DFT results

Calculations on a Ga atom (bonded to 4 O; 2.33 Å from the defect) at interstitial H (charge -1; as a hydroxyl; nearest metals Ga at 2.3 Å, In at 2.6 Å, Zn at 3.0 Å, Ga at 3.1 Å and In at 3.1 Å) in amorphous InGaZnO4 of low density (4.75 g/cm³) with LAK on r2SCAN geometries (remark: such values missed their lab check; a learned potential made the glass; metals trap two of the electrons, and in HSE06 such forms are almost never as stable as charge +1) yield a quadrupole interaction constant C_Q of the ⁷¹Ga nucleus of 7.2 MHz.